Simulation summary

BaHfV2O8 (space group No. 164) ((10-10)-plane biaxial strain: +2%, cell clamped out of plane) was studied in PBEsol, where its energy relative to the unstrained cell equals 5.934 meV/atom and its mean in-plane stress, positive in tension equals 2.772 GPa.
Within r2SCAN, beta-Si3N4 (sheared by +1.12% between the [0001] and [11-20] axes) is found to have an energy relative to the unstrained cell of 0.445 meV/atom and a shear stress of 1.225 GPa.
ZrS2 (space group No. 186) (uniaxial [0001] strain of +3.6%, laterally clamped) was studied in r2SCAN+D3(BJ), where its energy relative to the unstrained cell equals 2.474 meV/atom and its uniaxial stress, positive in tension equals 0.959 GPa.
HgSb2Se2Cl2 (space group No. 12) ((001) plane strained biaxially by +2.4%) was studied in r2SCAN, where its energy relative to the unstrained cell equals 3.839 meV/atom and its mean in-plane stress, positive in tension equals 0.833 GPa.
Within r2SCAN, Sc3In3Al2N8 (space group P2/m) (-3% uniaxial strain along [010]) is found to have an energy relative to the unstrained cell of 11.46 meV/atom and a uniaxial stress, positive in tension of -11.31 GPa.
Within PBEsol, ZrTiO4 (space group C2) (-1.5% biaxial strain in the (001) plane) is found to have an energy relative to the unstrained cell of 3.651 meV/atom and a mean in-plane stress, positive in tension of -3.024 GPa.
TiNiSi4 (space group R-3m) (-1.5% uniaxial strain along [11-20]) was studied in PET-OMat-S (machine-learned potential), where its energy relative to the unstrained cell equals 1.304 meV/atom and its uniaxial stress, positive in tension equals -1.946 GPa.
MgAl2O4 spinel (-1.2% uniaxial strain parallel to [111]) was studied in LDA, where its energy relative to the unstrained cell equals 1.551 meV/atom and its uniaxial stress, positive in tension equals -4.414 GPa.
Within PET-OMAD-S (machine-learned potential), CuAlSnSe4 (space group No. 82) ((001) plane strained biaxially by +1%) is found to have an energy relative to the unstrained cell of 0.704 meV/atom and a mean in-plane stress, positive in tension of 0.451 GPa.
Within LDA, HgO (space group No. 154) (+1.6% uniaxial strain parallel to [0001]) is found to have an energy relative to the unstrained cell of 0.544 meV/atom and a uniaxial stress, positive in tension of 0.714 GPa.
InAlN2 (space group Pmc21) (-2.4% biaxial strain in the (010) plane, other dimensions held) was studied in SevenNet-0 (machine-learned potential), where its energy relative to the unstrained cell equals 18.94 meV/atom and its mean in-plane stress, positive in tension equals -10.15 GPa.
Na2LaScSeS3 (space group No. 6) ((010) plane strained biaxially by +1%) was studied in PET-OMat-S (machine-learned potential), where its energy relative to the unstrained cell equals 1.221 meV/atom and its mean in-plane stress, positive in tension equals 0.815 GPa.